{"formula": "zinc-blende InAs", "sg": "F-43m", "case": "V on In's site, neutral, 2 unpaired electrons, 1e20 defects/cm³", "xc": "r²SCAN + T-matrix and Boltzmann transport", "remark": "this method missed its lab check; leaves out scattering by the defect's spin or reorientation; the host's gap nearly or wholly closes in this functional", "average phonon-defect scattering rate at 0.5 THz due to force-constant changes only [ns⁻¹]": 0.036, "average phonon-defect scattering rate at 1 THz due to force-constant changes only [ns⁻¹]": 1.1, "average phonon-defect scattering rate at 1.5 THz due to force-constant changes only [ns⁻¹]": 14, "average phonon-defect scattering rate at 2 THz due to force-constant changes only [ns⁻¹]": 36}
{"formula": "cubic indium(III) oxide", "case": "C interstitial defect, q = +4, defect density 1×10²⁰ cm⁻³, without phonon-carrier scattering", "xc": "PBEsol (partly with r²SCAN force constants) + T-matrix and Boltzmann transport", "remark": "the same calculation in r2SCAN missed its lab check on dopants that give free carriers; the defect's scattering is probably a little low", "average phonon-defect scattering rate at 0.5 THz due to force-constant changes only [ns⁻¹]": 0.42, "average phonon-defect scattering rate at 1 THz due to force-constant changes only [ns⁻¹]": 7.9, "average phonon-defect scattering rate at 1.5 THz due to force-constant changes only [ns⁻¹]": 55, "average phonon-defect scattering rate at 2 THz due to force-constant changes only [ns⁻¹]": 170, "average phonon-defect scattering rate at 3 THz due to force-constant changes only [ns⁻¹]": 160, "average phonon-defect scattering rate at 4 THz due to force-constant changes only [ns⁻¹]": 140}
{"formula": "wurtzite zinc oxide", "sg": "P6₃mc", "case": "Sb substituting for Zn, q = +2, 1 unpaired spin, defect density 1e20 cm⁻³, without phonon-carrier scattering", "xc": "HSE06 (partly with r²SCAN force constants) + T-matrix and Boltzmann transport", "remark": "the same calculation in r2SCAN missed its lab check on dopants that give free carriers; the defect's scattering is probably a little low; leaves out scattering by the defect's spin or reorientation; the longest shear waves are probably too slow", "average phonon-defect scattering rate at 0.5 THz due to force-constant changes only [ns⁻¹]": 2.1, "average phonon-defect scattering rate at 1 THz due to force-constant changes only [ns⁻¹]": 40}
{"formula": "zinc telluride", "sg": "F4̄3m", "case": "Ga substituting for Zn, q = +1, defect density 1×10²⁰ cm⁻³, without phonon-carrier scattering", "xc": "HSE06 (partly with r²SCAN force constants) + T-matrix and Boltzmann transport", "remark": "the same calculation in r2SCAN missed its lab check on dopants that give free carriers; the defect's scattering is probably a little low", "average phonon-defect scattering rate at 0.5 THz due to force-constant changes only [ns⁻¹]": 0.018, "average phonon-defect scattering rate at 1 THz due to force-constant changes only [ns⁻¹]": 0.40, "average phonon-defect scattering rate at 1.5 THz due to force-constant changes only [ns⁻¹]": 5.7, "average phonon-defect scattering rate at 2 THz due to force-constant changes only [ns⁻¹]": 9.9}